DFT results

Q: What does LAK on r²SCAN geometries give for an O atom (bonded to 2 Ga and 2 Zn; 3.41 Å from the defect) at an O vacancy holding one H (charge +1; as H on metal; the missing O was bonded to 2 Ga and 1 Zn; nearest metals Zn at 2.2 Å, Ga at 2.2 Å, Ga at 2.4 Å, Zn at 2.8 Å and Ga at 3.2 Å) in amorphous InGaZnO4 (remark: such values missed their lab check; a learned potential made the glass)?
A: The ¹⁷O NMR quadrupolar coupling parameter C_Q is 3.04 MHz.